r²SCAN gives Mo<sub>2</sub>N<sub>2</sub>Nb in P6<sub>3</sub>/mmc (no spin) a shear modulus μ of 130 GPa and a modulus of elasticity in tension of 344 GPa.

r²SCAN predicts that LaAuCd in P-62m has a shear modulus μ of 23 GPa and a modulus of elasticity in tension of 63 GPa.

r²SCAN predicts that MoNaO<sub>6</sub>V in Cm has a shear modulus μ of 36 GPa and a modulus of elasticity in tension of 89 GPa.

r²SCAN predicts that LaIr3Si2 in Imma (no spin) has a shear modulus μ of 109 GPa and a modulus of elasticity in tension of 279 GPa.

r²SCAN gives Cu<sub>3</sub>Os<sub>5</sub> in P-6m2 a shear modulus μ of 137 GPa and a modulus of elasticity in tension of 354 GPa.

r²SCAN predicts that antiperovskite Ca<sub>3</sub>OSn has a shear modulus μ of 52 GPa and a modulus of elasticity in tension of 121 GPa.

r²SCAN predicts that La5S4Cl in I4/m has a shear modulus μ of 35 GPa and a modulus of elasticity in tension of 91 GPa.

r²SCAN gives Os<sub>2</sub>Th in Fd-3m a shear modulus μ of 26.9 GPa and a modulus of elasticity in tension of 77.5 GPa.

r²SCAN gives orthorhombic BaNiO5Y2 in Immm a shear modulus μ of 76 GPa and a modulus of elasticity in tension of 195 GPa.

PBE predicts that α-BLi<sub>3</sub>N<sub>2</sub> has a shear modulus μ of 47.5 GPa and a modulus of elasticity in tension of 116 GPa.

PBE gives C<sub>2</sub>GdTi in R-3m a shear modulus μ of 95 GPa and a modulus of elasticity in tension of 240 GPa.

r²SCAN predicts that B<sub>6</sub>Ce in Pm-3m (no spin) has a shear modulus μ of 122 GPa and a modulus of elasticity in tension of 298 GPa.